PBEsol + Landauer transport predicts that the Σ17 (410)[001] symmetric tilt grain boundary in CsCl-type RuAl (remark: the same calculation in r2SCAN missed its lab check on pure metals' clean boundaries; a lower structure may exist) has a spin-up channel area-specific resistance of 2.00 fΩ m² and a spin-down specific resistance of 2.03 fΩ m².

LDA + Landauer transport predicts that Mn at the Σ3 (111)[1-10] symmetric tilt grain boundary (coherent twin) in fcc Rh (substituting for Rh, 1.33 solute atoms per nm²) (remark: the same calculation in r2SCAN missed its lab check on pure metals' clean boundaries; what a magnetic solute adds depends strongly on the functional; may not be converged) has a spin-up channel area-specific resistance of 0.180 fΩ m² and a spin-down specific resistance of 0.282 fΩ m².

r2SCAN + Landauer transport predicts that the Co-doped Σ13 (320)[001] symmetric tilt GB in fcc Cu (substituting for Cu, 4.34 solute atoms per nm²) (remark: this method missed its lab check on pure metals' clean boundaries; the solute hardly binds there; the solute's site lies off the boundary plane; the functionals differ widely on the added resistance; what a magnetic solute adds depends strongly on the functional; may not be converged) has a spin-up channel area-specific resistance of 0.244 fΩ m² and a spin-down specific resistance of 0.391 fΩ m².

PBEsol + Landauer transport predicts that Mn at a (101̄1)[12̄10] STGB in hcp Ru (substituting for Ru, 1.52 solute atoms per nm²) (remark: the same calculation in r2SCAN missed its lab check on pure metals' clean boundaries; the functionals differ widely on the added resistance; what a magnetic solute adds depends strongly on the functional; the functionals differ on the solute's moment; may not be converged) has a spin-up channel area-specific resistance of 0.582 fΩ m² and a spin-down specific resistance of 0.647 fΩ m².